Calculated properties

Calculations on a gain peak (mostly the symmetric Si-H stretch of SiH3 bonded to Si) in the infrared difference spectrum (after less before, reacting groups only, field normal to the surface, 20 cm-1 line width) of the step SiH4(g) → SiH3* + H* (at the two atoms of one dimer (bare Si and bare Si)) on bare Si(001)-2×1 (2.4 nm² surface cell) with r²SCAN+rVV10 (remark: not checked against measurements; this method's intensities are noisy on Si and Ge, and weak ones by twofold or more; the product may have lower forms) yield an infrared intensity gained (per cell, as that of one line of the same height) of 14 km/mol.